| compound | space group | method | remark | top optical phonon [cm⁻¹] |
|---|---|---|---|---|
| hexagonal chromium boride CrB2 | P63/mmc, No. 194 | r2SCAN | without LO-TO splitting | 1052 |